Calculated properties

crystal  case  method  maximum Cl–Zr–N valence angle [°]
gaseous ZrCl4(py)⁺  doublet, cation of: tetrachloro(pyridine)zirconium  ωB97X-D3(BJ)  145